Computed values

| Formula | Case | Theory | Remark | Result |
|---|---|---|---|---|
| otherwise H-covered Si(001)-2×1 | reaction SiCl4(g) → SiCl3* + Cl* (dissociative adsorption) at the two atoms of one dimer (bare Ge and bare Ge), 2.36 nm² cell | r2SCAN+rVV10 | - | transition-state interatomic distance of the Si–Ge bond made in the reaction 2.74 Å; transition-state interatomic distance of the Cl–Ge bond made in the reaction 3.60 Å; R(Si-Cl) in the transition-state geometry, bond broken 2.09 Å; lower bound on the magnitude of the imaginary frequency at the transition state 39 cm^-1 |
| Si–Cl cleavage through HF-assisted water attack on SiCl3-Cl in aqueous solution | associative attack at 1 molar etchant, with 3 more water molecules included explicitly | B3LYP-D4/C-PCM | this method missed its lab check | ΔG at 25 °C from the lower to the upper of the two points defining the ωB97M-V barrier 46.6 kJ/mol |